Simulation summary

| crystal | space group | case | functional | remark | result |
|---|---|---|---|---|---|
| CdTe (cadmium(II) telluride) | No. 216 | shear plane (001), shear direction [110], remaining stresses zero | r²SCAN | - | normal strain εn across the shear plane at γ = 21% 3.6 %; normal strain εn across the shear plane at γ = 24.5% 4.6 %; normal strain εn across the shear plane at γ = 28% 5.7 %; normal strain εn across the shear plane at γ = 31.5% 6.9 %; normal strain εn across the shear plane at γ = 33.7% 7.7 %; normal strain εn across the shear plane at γ = 35% 8.1 % |
| Nb | Im-3m | in shear on (110) along [001], other stresses relaxed | r²SCAN | the structure may change to another form before the highest stress | normal strain εn across the shear plane at γ = 21% 1.3 %; normal strain εn across the shear plane at γ = 24.5% 2.0 %; normal strain εn across the shear plane at γ = 28% 3.1 %; normal strain εn across the shear plane at γ = 31.5% 4.4 % |
| Mo2C | Pbcn | ζ-Fe2N-type structure, axes a < c < b, in shear on (100) along [001], other stresses relaxed | r²SCAN | - | normal strain εn across the shear plane at γ = 1.4% 0.0 %; normal strain εn across the shear plane at γ = 3.5% 0.1 %; normal strain εn across the shear plane at γ = 7% 0.6 %; normal strain εn across the shear plane at γ = 10.5% 1.3 %; normal strain εn across the shear plane at γ = 14% 2.4 %; normal strain εn across the shear plane at γ = 15.8% 3.1 % |
| BeTe | F-43m | in shear on (111) along [11-2], other stresses relaxed | r²SCAN | - | normal strain εn across the shear plane at γ = 42% 0.2 %; normal strain εn across the shear plane at γ = 45.5% 0.6 % |
| Si3N4 (trisilicon tetranitride) | No. 159 | α-Si3N4-type, (0001)[11-20] shear, other stresses relaxed | r²SCAN | the indices depend on the axes' setting, which may be turned 180° about c from the usual one | normal strain εn across the shear plane at γ = 21% -0.9 %; normal strain εn across the shear plane at γ = 24.5% -1.2 %; normal strain εn across the shear plane at γ = 28% -1.2 %; normal strain εn across the shear plane at γ = 31.5% -1.2 %; normal strain εn across the shear plane at γ = 35% -0.5 %; normal strain εn across the shear plane at γ = 36.8% 0.5 % |
| Si (elemental silicon) | No. 194 | hexagonal-diamond structure, in shear on (0001) along [2-1-10], other stresses relaxed | r²SCAN | - | normal strain εn across the shear plane at γ = 21% -0.4 %; normal strain εn across the shear plane at γ = 24.5% -0.7 %; normal strain εn across the shear plane at γ = 28% -1.1 %; normal strain εn across the shear plane at γ = 31.5% -1.7 % |
| ZnSe (zinc monoselenide) | No. 216 | shear plane (111), shear direction [11-2], remaining stresses zero | r²SCAN | - | normal strain εn across the shear plane at γ = 42% -2.3 %; normal strain εn across the shear plane at γ = 45.5% -2.5 %; normal strain εn across the shear plane at γ = 49% -2.8 %; normal strain εn across the shear plane at γ = 52.5% -3.0 %; normal strain εn across the shear plane at γ = 56% -3.2 %; normal strain εn across the shear plane at γ = 59.5% -3.4 % |
| InP (indium monophosphide) | No. 216 | ordered alloy formed by replacing 1 out of every 8 P atoms with C, electrically neutral F-43m cell of In8P7C, shear loading along [11-2] on (111), fully relaxed apart from the imposed shear | r²SCAN | - | normal strain εn across the shear plane at γ = 21% -0.7 %; normal strain εn across the shear plane at γ = 24.5% -0.9 %; normal strain εn across the shear plane at γ = 28% -1.2 %; normal strain εn across the shear plane at γ = 31.5% -1.5 %; normal strain εn across the shear plane at γ = 35% -1.9 %; normal strain εn across the shear plane at γ = 36.8% -2.0 % |
| InAs | F-43m | in shear on (110) along [1-10], other stresses relaxed | r²SCAN | - | normal strain εn across the shear plane at γ = 1.4% 0.0 %; normal strain εn across the shear plane at γ = 3.5% -0.1 %; normal strain εn across the shear plane at γ = 7% -0.3 %; normal strain εn across the shear plane at γ = 10.5% -0.6 %; normal strain εn across the shear plane at γ = 14% -1.2 %; normal strain εn across the shear plane at γ = 17.5% -1.8 % |
| SiC (carborundum) | No. 216 | isotropic in-plane tensile strain, (110) orientation, out-of-plane lattice spacing optimized | r²SCAN | - | through-thickness strain at 12% equibiaxial strain -1.5 %; through-thickness strain at 14% equibiaxial strain -1.5 %; through-thickness strain at 16% equibiaxial strain -1.5 %; through-thickness strain at 18% equibiaxial strain -1.5 %; through-thickness strain at 20% equibiaxial strain -1.5 %; through-thickness strain at 22% equibiaxial strain -1.4 % |
| TiSi2 (titanium disilicide) | No. 180 | C40 phase, pure shear stress on the (0001) plane in the [-12-10] direction | r²SCAN | - | normal strain εn across the shear plane at γ = 21% -0.6 %; normal strain εn across the shear plane at γ = 24.5% -0.4 % |
| Al3Pd2 | No. 164 | D5₁₃ structure, (11-20)[0001] shear, all other stress components relaxed | r²SCAN | the indices depend on the axes' setting, which may be turned 180° about c from the usual one | normal strain εn across the shear plane at γ = 18.4% 1.2 %; normal strain εn across the shear plane at γ = 19.2% 0.9 %; normal strain εn across the shear plane at γ = 21% 0.2 % |
| RuO2 | P42/mnm | rutile-type structure, in shear on (110) along [001], other stresses relaxed | r²SCAN | run without spin, though a magnetic state lies lower at the highest stress | normal strain εn across the shear plane at γ = 1.4% 0.0 %; normal strain εn across the shear plane at γ = 3.5% 0.0 %; normal strain εn across the shear plane at γ = 7% 0.1 %; normal strain εn across the shear plane at γ = 10.5% 0.1 %; normal strain εn across the shear plane at γ = 14% 0.3 %; normal strain εn across the shear plane at γ = 17.5% 0.5 % |
| IrSi (iridium monosilicide) | No. 62 | MnP-type phase, lattice parameters b < a < c, shear deformation in the (101)[010] system with relaxation of the other stresses | r²SCAN | past the first instability in r2SCAN | normal strain εn across the shear plane at γ = 17.5% 2.3 %; normal strain εn across the shear plane at γ = 21% 2.2 % |
| NbP | I41md | NbAs-type structure, in shear on (001) along [110], other stresses relaxed | r²SCAN | - | normal strain εn across the shear plane at γ = 21% 4.1 %; normal strain εn across the shear plane at γ = 24.5% 5.5 %; normal strain εn across the shear plane at γ = 28% 6.8 % |
| CoAl (cobalt monoaluminide) | No. 221 | shear plane (110), shear direction [1-11], remaining stresses zero | r²SCAN | run without spin, though a magnetic state lies lower at the highest stress | normal strain εn across the shear plane at γ = 21% 3.0 %; normal strain εn across the shear plane at γ = 24.5% 3.7 %; normal strain εn across the shear plane at γ = 28% 4.2 %; normal strain εn across the shear plane at γ = 31.5% 4.7 % |